According to transition-state theory on optB88-vdW//r2SCAN+rVV10, the reaction O-H* + CoCp2 → O-Co(C5H5)* + CpH (CoCp2 = bis(cyclopentadienyl)cobalt) at a full inhibitor layer of acetic acid (bound by AcOH + OH* → C2H3O2* + H2O; 3.4 per nm²), less one molecule per cell, on amorphous SiO2 with 4.1 OH per nm² (1.45 nm² cell, gas at 10 Pa) (remark: not checked against measurements; its electronic state is in doubt; one patch of a glass that a learned potential made; the slab has a lower form; with estimated vibrations) has a log10 of the rate constant of desorption of the gaseous product in s⁻¹ (250 °C) of 9.0.